Calculated properties

We ran HSE on V substituting for Hf in HfCrSi (space group Pnma) (1 in 8) and found that its density of states within about 0.4 eV of the Fermi level is 0.373 states/eV per atom.
When a (110) slab of tetragonal InRh<sub>5</sub>Ta<sub>4</sub> (space group P4/mmm) (slab thickness = 8.1 Å) is calculated with HSE12s, the density of states within about 0.2 eV of the Fermi level is 0.674 states/eV per atom.
When tetragonal Zn<sub>2</sub>Cd<sub>3</sub>SeTe<sub>4</sub> (space group I-4m2) is calculated with MACE-MPA-0 (machine-learned potential), the formation energy is -0.50 eV per atom.
We ran MACE-MPA-0 (machine-learned potential) on tetragonal NiMnN<sub>2</sub> (space group I-42d) and found that its shear modulus (Hill average) is 37.56 GPa, its Young's modulus (Hill average) is 102.9 GPa, its elastic constant C11 is 164.6 GPa, its elastic constant C12 is 102.4 GPa, its elastic constant C13 is 116.6 GPa and its elastic constant C33 is 196.7 GPa.